r²SCAN run on rhombohedral YFeO3 (R3c, rhombohedral) finished: total magnetic moment per atom = 0.00 μ_B/atom
r2SCAN+rVV10 run on trigonal NdBiPtO6 (P321, trigonal), without spin polarization (remark: 4f levels left out) finished: calculated band-gap energy = 1.04 eV
HSE06 run on TiGeMoO6 (Pc) finished: calculated smallest direct band-gap energy Eg,dir = 1.42 eV, ρ = 5.65 g/cm^3
r²SCAN run on hexagonal GdBiO3 (P63/mmc, hexagonal) finished: total magnetic moment per atom = 0.00 μ_B/atom